Computed values

| Crystal | Space group | Case | Method | Result | experiment |
|---|---|---|---|---|---|
| Mg5MnPt6 | No. 71 | (001) surface, 6.2 Å thick layer | HSE06 | theoretical bandgap energy 0.00 eV | - |
| Zr4Bi3 | No. 220 | Cd atom occupying a Bi lattice site, 1 out of 12 | r2SCAN | cell parameter a 8.803 Å; doped-site bond distance d_avg, averaged over the 8 nearest neighbours 3.033 Å; lattice volume change on a per-atom basis -0.722 % | - |
| Zr4Bi2Sb | No. 122 | Cd atom occupying a Sb lattice site, 1 out of 4 | r2SCAN | mean density of states in a window of roughly ±0.4 eV centred on EF 0.693 states/eV per atom | - |
| Nb5Pt | No. 65 | - | PBEsol | mean density of states in a window of roughly ±0.4 eV centred on EF 0.855 states/eV per atom | - |
| alpha-MoB2 | P6/mmm | - | optB86b-vdW | theoretical bandgap energy 0.00 eV | band gap 0 eV (hexagonal, metallic, no gap) |
| TiTaIr2 | No. 123 | (110) surface, 8.2 Å thick layer | LDA | electron work function 4.80 eV | - |
| BaPdAlSi2 | No. 119 | (100) surface, 6.4 Å thick layer | r2SCAN+rVV10 | theoretical bandgap energy 0.00 eV | - |
| BaRu2Ge2 | Fddd | (010) surface, 7.9 Å film | PET-OMat-S (machine-learned potential) | surface energy 1.26 J/m^2 | - |
| Sc3MoN4 | P2/c | (110) surface, 7.9 Å film | r2SCAN | E_vac − E_CBM 2.47 eV | - |
| weissbergite (thallium antimony disulfide) | No. 2 | (100) surface, 8.6 Å thick layer | sX-LDA | theoretical lowest direct band-gap energy E_dir 1.593 eV | bulk TlSbS2 (P-1): smallest direct gap 1.69 eV (300 K, reflectivity) |
| V3Ir2 | Fmmm | - | r2SCAN | atomic volume 13.7 A^3/atom | - |
| CaCu6As2 | P4/mmm | neutral As vacancy, 36-atom cell | r2SCAN | mean outward relaxation of the nearest neighbours around the defect -0.058 Å; largest atomic shift in the host crystal 0.239 Å | - |